formula  symmetry  system  method  remark  result
rhombohedral SrMgSe2 (strontium magnesium selenide)  R-3m, No. 166  -  HSE  -  calculated smallest direct gap 3.214 eV; hole mass (harmonic mean over directions) 0.385 m_e
tetragonal La3Si2C2  I4/mmm, No. 139  (100)-oriented surface, 5.7 Å film  GGA-PBEsol  -  work function 3.29 eV
orthorhombic CuAu3Ag2In4Sn2  Fmm2, No. 42  -  HSE  -  formation energy -0.10 eV/atom
triclinic Ge14Sb2Se19  P1, No. 1  middle pair  HSE  -  density of states within about 0.4 eV of the Fermi level 0.323 states/eV per atom
tetragonal RhPt3 intermetallic  I4/mmm, No. 139  (100)-oriented surface, 9.7 Å film  HSE12s  -  work function 5.69 eV
monoclinic AuAg5Zn6 intermetallic  C2/m, No. 12  -  HSE  -  density of states within about 0.4 eV of the Fermi level 0.208 states/eV per atom
MnRhAs  P63mc  neutral Rh-on-Mn antisite, 36-atom cell  GGA-PBEsol  -  density of states within about 0.4 eV of the Fermi level 0.541 states/eV per atom; spin polarisation near the Fermi level -11.08 %; net spin moment of the cell 37.54 μB; largest spin moment on one atom 3.469 μB
trigonal CsVMo2O8 (cesium vanadium molybdenum oxide)  P-3, No. 147  substitutional Nb impurity at the Mo site, 1 in 6  rMS-RPBEl  -  net spin moment of the cell 5 μB; largest spin moment on one atom 1.488 μB
BeZn3Se4  R3m  (11-20) surface, 7.8 Å film  GGA-PBEsol  -  surface energy 0.39 J/m2
monoclinic In2MnZr2S6 (indium manganese zirconium sulfide)  C2/m, No. 12  -  AM05  not the ground state; doubtful: it includes the strain energy of another functional's geometry  formation energy -1.03 eV/atom
CsVP2S7  C2  Sb substituting for P, 1 in 6  r2SCAN-L  -  net spin moment of the cell 4.001 μB; largest spin moment on one atom 1.789 μB
trigonal CaY3Pt8 intermetallic  P3m1, No. 156  -  GGA-PBEsol  -  density of states within about 0.4 eV of the Fermi level 0.622 states/eV per atom
Ca2Pd3AuSi4  P-4m2  neutral Pd vacancy (site 1 of 3), 40-atom cell, from the pure elements  vdW-DF3-opt1  doubtful: it includes the strain energy of another functional's geometry  formation energy 2.11 eV
monoclinic Cs2BaCd2S4 (cesium barium cadmium sulfide)  C2/m, No. 12  -  MS-B86bl  doubtful  hole mass (harmonic mean over directions) 1.207 m_e
trigonal BaMnPtO6 (barium manganese platinum oxide)  P312, No. 149  neutral interstitial H, 27-atom cell  ωB97X  doubtful  calculated widest gap near the Fermi level 5.684 eV
L12 TaRh3  Pm-3m  Mg substituting for Ta, 1 in 8  GGA-PBEsol  -  density of states within about 0.4 eV of the Fermi level 0.692 states/eV per atom